First-principles data

* amorphous InGaZnO₄ cooled from the melt at 270 K/ps, Zn atom (bonded to 3 O and 1 H; to 4 O without the defect; 1.76 Å from the defect) at an O vacancy holding one H (charge -1; as H on metal; the missing O was bonded to 1 In, 1 Ga and 2 Zn; nearest metals Ga at 1.9 Å, Zn at 2.1 Å, In at 2.3 Å, Ga at 2.4 Å and Zn at 2.5 Å): HSE06 on r²SCAN geometries (remark: such values missed their lab check; a learned potential made the glass; metals trap two of the electrons, and in HSE06 such forms are almost never as stable as charge +1) ⁶⁷Zn quadrupolar coupling constant C_Q -16.4 MHz